Simulation summary

We ran HSE06 on the orthorhombic MnSc3C3(001) surface (space group #63) (t_film = 11.7 Å) and found that its WF is 3.59 eV. When the tetragonal Sn2BaGe2(100) surface (space group #139) (t_film = 4.9 Å) is calculated with mBEEF, the WF is 3.69 eV. When a (10-10) film of Sn2Ga3RhY3 (ca. 12 Å thick, in the ordered crystal's own setting, outermost Sn sites occupied by Ge) is calculated with SG4, the WF is 3.08 eV. When the orthorhombic In3Ca2(100) surface (space group #43) (t_film = 10.8 Å) is calculated with r2SCAN+rVV10+SOC, the WF is 3.42 eV. We ran HSE06 on the (010) surface of Sc6BiSe3 (space group P21/m) (7.7 Å film) and found that its WF is 3.43 eV. We ran HSE06 on the cubic RhMnTe(110) surface (space group #216) (t_film = 8.6 Å) and found that its WF is 4.57 eV. We ran vdW-DF-cx on the hexagonal IrLa(10-10) surface (space group #194) (t_film = 15.4 Å) and found that its WF is 1.79 eV. We ran HSE06 on the tetragonal FeTi4(100) surface (space group #87) (t_film = 14.1 Å) and found that its WF is 3.82 eV. We ran HSEsol on the (010) surface of MnCoAlB2 (space group Amm2) (7.2 Å film) (remark: doubtful) and found that its WF is 4.73 eV. When the monoclinic IrSbP(010) surface (space group #14) (t_film = 9.3 Å) is calculated with PBEsol, the WF is 4.91 eV. When the (11-20) surface of Ti4NiGaN2 (space group P-6m2) (7.4 Å film) is calculated with HSE06, the WF is 3.15 eV. When the orthorhombic Al2B3As3Sb2(010) surface (space group #44) (t_film = 5.6 Å) is calculated with r2SCAN+D3(BJ) (remark: doubtful: the cells may differ in a second way, such as a distortion that only some of them made, so their differences needn't come from the stated change), the WF is 4.70 eV. When the orthorhombic IrTa(001) surface (space group #51) (t_film = 14.4 Å) is calculated with r2SCAN+SOC, the WF is 4.54 eV. We ran r2SCAN on As substituting for Te (2-fold site) in a sheet of GeTe (1 in 16) and found that its WF is 4.68 eV. We ran HSE06 on the tetragonal CrMo4Nb(101) surface (space group #123) (t_film = 11.8 Å) and found that its WF is 3.73 eV. When a (11-20) film of SnTa4C2P (ca. 8 Å thick, in the ordered crystal's own setting, outermost Sn sites occupied by Si) is calculated with r2SCAN, the WF is 4.23 eV. When the (001) surface of TaRh2 (space group Cmcm) (5.8 Å film) is calculated with HISS, the WF is 4.63 eV. We ran r2SCAN on a (11-20) film of ZnCuPt2Sc4 (thickness ≈ 9 Å, indexed as {110} in the underlying cubic cell, Ni substituted for the outermost Cu) and found that its WF is 3.65 eV. We ran WC on a (110) film of InSrBa (approximately 14 Å thick, with La on the outermost Ba sites) and found that its WF is 2.25 eV. We ran vdW-DF3-opt2 on the tetragonal NbTiZr2N4(110) surface (space group #99) (t_film = 6.7 Å) and found that its WF is 2.99 eV. When the tetragonal GaScY(100) surface (space group #129) (t_film = 10.6 Å) is calculated with HSE06, the WF is 2.87 eV. We ran r2SCAN+SOC on the orthorhombic BiSn2Sr2(110) surface (space group #65) (t_film = 8.7 Å) and found that its WF is 3.22 eV. When the monoclinic Pt7Mg3(100) surface (space group #12) (t_film = 13.9 Å) is calculated with r2SCAN+D3(BJ), the WF is 4.14 eV. We ran PBEsol on a substitutional As impurity at the Ge site (AsGe) in a sheet of GeSbTe3 (with 25% arsenic) (remark: doubtful) and found that its WF is 4.80 eV.